First-principles data

tetragonal Hf2Zn2In in #127 was studied in r2SCAN, where its average QTAIM atomic volume of Hf equals 16.6 Å3, its average QTAIM atomic volume of Zn equals 18.0 Å3 and its average QTAIM atomic volume of In equals 23.3 Å3.
Sr2Ga3Si in Fmmm was studied in r2SCAN, where its 450 nm reflectance equals 41 %, its 550 nm reflectance equals 49 %, its 633 nm reflectance equals 44 % and its 650 nm reflectance equals 44 %.